{"formula": "C28H24N2O4Se4", "sg": "P-1, #2", "xc": "rVV10", "atomic volume [Å³ per atom]": 10.5}
{"formula": "Sn2Ir2Mg", "sg": "P-3m1, #164", "xc": "DFT-r2SCAN", "elastic modulus C33 [GPa]": 293.6, "elastic modulus C44 [GPa]": 55.41, "Poisson's ratio from the Hill-averaged bulk and shear moduli": 0.316, "longitudinal wave velocity of the polycrystalline aggregate [km s⁻¹]": 4.375, "polycrystalline shear wave velocity [km s⁻¹]": 2.268, "Debye temperature (elastic) [K]": 284.2}
{"formula": "Sr4Se3", "sg": "R-3m, #166", "xc": "PET-OMat-S (machine-learned potential)", "enthalpy of formation [eV atom⁻¹]": -1.72}
{"formula": "RaAgSH", "sg": "P4/nmm", "xc": "PET-MAD-S 1.6 (machine-learned potential)", "arithmetic mean of the Voigt and Reuss shear moduli [GPa]": 17.13, "E_Hill [GPa]": 45.46, "elastic modulus C11 [GPa]": 79.56, "elastic modulus C12 [GPa]": 26.17, "elastic modulus C13 [GPa]": 31.98, "elastic modulus C33 [GPa]": 57.70}